Calculated properties

formula  space group  case  theory  remark  maximum spin magnetic moment on a single atom [μ_B]
TiWAl10  No. 149  ε_biax = +1% in the (0001) plane  DFT-HSE06  doubtful  0.868
Fe5Ir  No. 38  -  DFT-HSE06  doubtful  3.039